Simulation summary

r²SCAN run on LaZn3Si (space group I4mm) finished: bulk elastic modulus = 85 GPa
r2SCAN+rVV10 run on HgCdAsBr (space group Pmma) finished: bulk elastic modulus = 27 GPa
r²SCAN run on Ca3YZr2N6 (space group C2/m) finished: bulk elastic modulus = 156 GPa
r2SCAN+rVV10 run on BaIrB (space group P4/nmm) finished: bulk elastic modulus = 52 GPa